| crystal | space group | case | theory | electron effective mass [m_0] |
|---|---|---|---|---|
| FeGa3 | P4_2/mnm | ε_biax = -1.2% in the (001) plane | LAK | 0.92 |
| CdSnO3 | C2/m | - | PBEsol | 0.18 |
| LiYTe2 | R-3m | - | PBEsol | 0.36 |
| Ga5AlP6 | P3m1 | +1% uniaxial deformation along [1-100], cell otherwise fixed | PBEsol | 0.17 |
| LuAlSe3 | C2/m | - | RPBE | 0.55 |
| K4AgAuBi2 | C2/m | +1% (100) biaxial strain, out-of-plane dimension fixed | PBE+D3(BJ) | 0.25 |
| SnSiO4 | P2_1 | in the unit cell of GeSiO4 | PBE | 0.52 |
| LiPSe2 | Cc | +2.4% biaxial strain in the (100) plane, other dimensions held | PBE | 0.46 |